formula; symmetry; theory; formation energy from the elements [eV/atom]
ordered SrTe₀.₂₅Se₀.₇₅; No. 74; DFT-HSE06; -2.16